DFT results

[r²SCAN ΔSCF on HSE06 geometries] amorphous Al₂O₃ with an amorphous ZrO₂ overlayer, Zr atom (bonded to 8 O at 2.06 to 2.57 Å; 2.3 Å into the amorphous ZrO2 from the interface) in a stack (remark: atoms' shifts narrowly missed their lab check; one small model of the interface): Zr 3d core-electron binding energy shift (ΔCEBE), with the a-ZrO₂ interior average set to zero = 0.38 eV
[r²SCAN ΔSCF on HSE06 geometries] (100)-oriented orthorhombic Hf₀.₅Zr₀.₅O₂ on amorphous SiO₂, Zr atom (bonded to 7 O at 1.97 to 2.54 Å; 2.2 Å from the defect's centre; 1.3 Å into the orthorhombic Hf0.5Zr0.5O2 from the interface) at an O vacancy (charge +2; 0.4 Å into the orthorhombic Hf0.5Zr0.5O2 from the interface) in a stack (remark: atoms' shifts narrowly missed their lab check; one small model of the interface; the alloy is an ordered stand-in; atoms move off their sites): ΔBE (Zr 3d, same atom, with defect minus without) = 0.68 eV
[PBEsol ΔSCF on r²SCAN geometries] monoclinic zirconium(IV) oxide [P2₁/c], substitutional nitrogen on the oxygen site, charge -1, on the O site with 4 Zr at 2.15 to 2.27 Å, atom: Zr with 6 O at 2.07 to 2.28 Å and 1 N at 2.13 Å, 2.1 Å from the defect (remark: such values missed their lab check, which had only other elements): Zr 3d core-level binding energy shift from the defect-free crystal = -0.60 eV